DFT results

LuCoSi (Pnma)
functional: r2SCAN+SOC
magnetic anisotropy constant: 0.31 MJ/m³
magnetic anisotropy energy: 0.092 meV per magnetic atom

Y2FeAl3 (P63/mmc)
functional: r2SCAN+SOC
magnetic anisotropy constant: 0.091 MJ/m³
magnetic anisotropy energy: 0.066 meV per magnetic atom

MnFe3 (I4/mmm)
functional: r2SCAN+SOC
magnetic anisotropy constant: -0.11 MJ/m³
magnetic anisotropy energy: -0.0088 meV per magnetic atom

SrMn(CO3)2 (R-3)
functional: r2SCAN+SOC
magnetic anisotropy constant: 0.0073 MJ/m³
magnetic anisotropy energy: 0.0055 meV per magnetic atom

FeCoAlB2 (Amm2)
functional: r2SCAN+SOC
magnetic anisotropy constant: 0.45 MJ/m³
magnetic anisotropy energy: 0.063 meV per magnetic atom
magnetic anisotropy field: 2.0 T
magnetic hardness parameter: 1.32
bound on the energy product: 64 kJ/m³

LaMg2Ni9 (R-3m)
functional: r2SCAN+SOC
magnetic anisotropy constant: -0.052 MJ/m³
magnetic anisotropy energy: -0.0057 meV per magnetic atom

WMoNi14 (P4/mmm)
functional: r2SCAN+SOC
magnetic anisotropy constant: -0.48 MJ/m³
magnetic anisotropy energy: -0.13 meV per magnetic atom

ZrFeAl (Amm2)
functional: r2SCAN+SOC
magnetic anisotropy constant: 0.25 MJ/m³
magnetic anisotropy energy: 0.075 meV per magnetic atom

MnSn2Br6 (C2/m)
functional: r2SCAN+SOC
magnetic anisotropy constant: 0.012 MJ/m³
magnetic anisotropy energy: 0.020 meV per magnetic atom

orthorhombic CoTe2 (Pnnm)
functional: r2SCAN+SOC
magnetic anisotropy constant: 1.18 MJ/m³
magnetic anisotropy energy: 0.50 meV per magnetic atom

Fe2Co (Cmcm)
functional: r2SCAN+SOC
magnetic anisotropy constant: 0.012 MJ/m³
magnetic anisotropy energy: 0.0009 meV per magnetic atom

BaMn(PO4)2 (P-3)
functional: r2SCAN+SOC
magnetic anisotropy constant: 0.020 MJ/m³
magnetic anisotropy energy: 0.019 meV per magnetic atom